PdAl2Si2 (P-3m1) by PET-OMat-S (machine-learned potential) -> mean atomic volume 17.4 Å^3/atom
Ta2NbCo9 (P-3m1), +1.5% uniaxial strain along [11-20] by DFT (r2SCAN) -> cell parameter a 5.095 angstrom, c 6.221 angstrom, density ρ 11.59 g/cm3, mean nearest-neighbor separation 2.543 angstrom, shortest Nb–neighbor distance in the first coordination shell 2.543 angstrom, first-shell Nb bond distance (max.) 2.585 angstrom
AgTaO3 (Pm-3m) by HSE06@PBE -> theoretical band gap 3.38 eV
MgZnSe2 (P3m1, trigonal), -0.5% [1-100] uniaxial strain by MACE-MPA-0 (machine-learned potential) (remark: without LO-TO splitting) -> ω_max(Γ) 273 cm^-1
Ga2CS (P3m1) by DFT (LDA) -> mean atomic volume 15.4 Å^3/atom
Ca3SiO (Imma), -1% biaxial strain in the (001) plane by DFT-PBE -> elastic strain energy 1.930 meV atom⁻¹, average of the two in-plane principal stresses (tension taken as positive) -1.376 GPa
NaAsNI (R3m, rhombohedral) by DFT (r2SCAN) -> mean atomic volume 19.4 Å^3/atom
Zr2SnHfO8 (I-42m, tetragonal) by MACE-MPA-0 (machine-learned potential) (remark: without LO-TO splitting) -> ω_max(Γ) 696 cm^-1
SnGeTe2 (Cm) by DFT (LDA) -> mean atomic volume 27.9 Å^3/atom
In3Ga2AlAs6 (P3m1) by hybrid DFT (HSE06) -> theoretical band gap 0.79 eV
CuNbO3 (R-3c, rhombohedral), uniaxial ε_[1-100] = -3.6%, ε_⊥ = 0 by PET-OMat-S (machine-learned potential) -> elastic strain energy 15.60 meV atom⁻¹, uniaxial stress (tension positive) -12.46 GPa
Sr2HfSnO6 (I4/m) by DFT-PBEsol (remark: doubtful) -> hole effective mass (harmonic mean over directions) 2.256 m_e